{"formula": "α-Ga2O3 (R-3c) doped with Nb on 3.12% of the Ga sites (1.3×10²¹ cm⁻³)", "case": "periodic array of neutral dopants, at the undoped r2SCAN lattice, no spin-orbit coupling", "xc": "TASK on r²SCAN geometries", "remark": "not checked against measurements", "mean energy of the second-lowest minority-spin Nb d level in the conduction band (above the valence band edge) [eV]": 7.33, "bottom of the second-lowest minority-spin Nb d level in the conduction band (above the valence band edge) [eV]": 7.20, "top of the second-lowest minority-spin Nb d level in the conduction band (above the valence band edge) [eV]": 7.42, "filling of the second-lowest minority-spin Nb d level in the conduction band [%]": 0.0, "share on Nb of the second-lowest minority-spin Nb d level in the conduction band [%]": 64}